Simulation summary

Task: estimate the r2SCAN meta-GGA result for LiMg3 [Fm-3m] (substrate: Ni(001)).
Answer: lattice mismatch strain with Ni(001) at the best simple match 0.5 %, misfit strain for the best symmetry-preserving match to Ni(001) 0.5 %, misfit strain for the best simple symmetry-preserving match to Ni(001) 0.5 % and minimal coincident interface area (MCIA) with Ni(001) at 2% tolerance 24 Å²

Task: estimate the r2SCAN+rVV10 result for the calcium platinum boride CaPt3B [Pm-3m].
Answer: cell volume per atom 16 Å3/atom